First-principles data

N-on-O substitutional defect near the amorphous Al2O3/amorphous InGaZn4O7 heterointerface, distance to interface 1 = 6.4 Å, in a-InGaZn4O7, nearest neighbors 1 × Ga, 1 × In, 2 × Zn; r²SCAN (remark: one site in one model; a metastable level in HSE06; the glass itself may hold the carrier; the same calculation in HSE06 missed its lab check); transition level above valence band of amorphous InGaZn4O7 (0/-1) 0.26 eV
Si on Hf's site near the interface of amorphous HfO2 on amorphous InGaZn4O7, 2.5 Å into the amorphous HfO2 from interface 1, at a site bonded to 7 O; HSE06 (remark: one site in one model; a metastable level; includes a wider rearrangement of the stack; not converged with the cell's size; this method missed its lab check); transition level above valence band of amorphous InGaZn4O7 (+1/0) 1.36 eV; transition level below conduction band of amorphous InGaZn4O7 (+1/0) 1.11 eV; transition level above valence band of amorphous HfO2 (+1/0) 1.13 eV; transition level below conduction band of amorphous HfO2 (+1/0) 4.42 eV